Computed values

r2SCAN+rVV10 run on Al(iPr)3 adsorbed on α-cristobalite SiO2(101) with 4.9 single silanols per nm², not dissociated, surface concentration 0.61E14 cm-2 finished: distortion energy of the surface on adsorption = 0.20 eV, ΔE_def of the adsorbate = 0.21 eV, E_int between the deformed adsorbate and surface = -1.86 eV, non-local van der Waals contribution to the adsorption energy = -0.52 eV
r2SCAN+rVV10 run on Si(100)-(2×1) with one OH and one H on each dimer (OH all on the same side of the row) and adsorbed C2H6, not dissociated, surface concentration 0.85E14 cm-2 finished: distortion energy of the surface on adsorption = 0.01 eV, ΔE_def of the adsorbate = 0.00 eV, E_int between the deformed adsorbate and surface = -0.21 eV, non-local van der Waals contribution to the adsorption energy = -0.14 eV